DFT results

[HSEsol] TaNb2Au6Pb3 (Cmmm), on the lattice of TaNb2Au6Ga3: density of states within about 0.4 eV of the Fermi level = 0.371 states/eV per atom